Simulation summary

Ba replacing Ta in ferroelectric lithium tantalate in #161 was studied in DD-RSH-CAM, where its shortest Ba–O bond length, q = -3 equals 2.35 Å and its Ba dopant offset from the lattice site at q = -3 equals 0.36 Å.
Within HSE, Ba on Sc's site in cubic Sc2O3 in Ia-3 (on the 8a site with 6 O neighbours at a mean 2.12 Å) is found to have a shortest Ba–O bond length, q = +1 of 2.45 Å, a Ba dopant offset from the lattice site at q = +1 of 0.45 Å, a shortest Ba–O bond length, q = -1 of 2.44 Å and a Ba dopant offset from the lattice site at q = -1 of 0.46 Å.
Within r²SCAN, Ba replacing Ge in rutile germanium dioxide (remark: this charge state isn't settled) is found to have a shortest Ba–O bond length, q = +1 of 2.05 Å and a Ba dopant offset from the lattice site at q = +1 of 0.57 Å.